Computed values

Calculations on Y8GaGe3Se4 (space group R-3m) with r2SCAN+rVV10 yield a reflectance at 450 nm of 33 %, a reflectance at 550 nm of 33 %, a reflectance at 633 nm of 35 % and a reflectance at 650 nm of 36 %.
Calculations on V4SnGeC2 (space group P-6m2) with r2SCAN meta-GGA yield an unscreened Drude plasma frequency ħω_p of 3.86 eV, a smallest principal value of unscreened ħω_p of 2.48 eV, a first (lowest) plasmon energy of 17.78 eV, an opaque-surface solar absorptance α_sol of 44 %, a luminous transmittance of a 10 nm thick film of 27 % and a width of the photon-energy range with hyperbolic dispersion of 0.00 eV.
Calculations on SrMnF5 (space group C2/c) with r2SCAN+U shifted to the HSE06 gap yield a lowest photon energy with direct absorption coefficient α_dir ≥ 1 μm⁻¹ of 4.13 eV, a calculated absorption edge offset above E_g of 0.13 eV, a lowest photon energy with direct absorption coefficient α_dir ≥ 10 μm⁻¹ of 6.69 eV, a direct absorption coefficient at 589 nm of 0.00 per μm and a limiting efficiency of a 0.5-micrometre-thick solar cell based on the direct absorption spectrum of 0.0 %.
With r2SCAN+rVV10, we obtain for rhombohedral SrCa8As6 (space group R-3) a Pugh's ratio B/G of 1.90, a longitudinal sound velocity v_L of 4.60 km s⁻¹, a v_t of 2.56 km s⁻¹, an average sound speed v_avg of 2.85 km s⁻¹, a Debye temperature of 277 K and a κ_ph,min of 0.58 W/(m·K).
Calculations on triclinic RbMnSeCl6 (space group P1) with r2SCAN+U+rVV10 shifted to the HSE06 gap yield an index of refraction at 589 nm for light polarized 43° from the c-axis of 1.50, a n (λ = 589 nm, E at 35° to a) of 2.03 and a refractive index at 589 nm for light polarized at 32° to b of 2.15.
With r2SCAN+rVV10, we obtain for monoclinic BiIn3S4 (space group Cc) an energy separation between the two highest valence bands of 0.06 eV.
Calculations on monoclinic Zr4N3 (space group C2/m) with r2SCAN meta-GGA yield a colour parameter L* of 82, a CIE a* of -1, a yellowness (b*) of 1 and a CIELAB chroma C* of 2.
Calculations on monoclinic BaAl2Ge2O8 (space group C2/c) with HSE06 hybrid DFT yield a calculated direct band gap of 5.93 eV and a calculated E_g^SOC of 5.93 eV.
Calculations on Hf2NiSn (space group P21/m) with r2SCAN meta-GGA yield an imaginary part of the interband dielectric function at 3 eV of 12 and an imaginary part of the interband dielectric function at 5 eV of 11.
Calculations on orthorhombic ZrTi4Ni2 (space group Cmmm) with r2SCAN meta-GGA yield a Zr 4d partial density of states at the Fermi level per eV per Zr atom of 2.00, a Ti 3d partial density of states at the Fermi level per eV per Ti atom of 0.95 and a Ni 3d partial density of states at the Fermi level per eV per Ni atom of 0.30.
With r2SCAN meta-GGA, we obtain for orthorhombic Mg2Ag3In (space group Cmmm) a ΔH_f of -0.17 eV/atom.
With r2SCAN meta-GGA, we obtain for Na2CaPuO4 (space group P2/m) an electron band mass of 5.90 m0.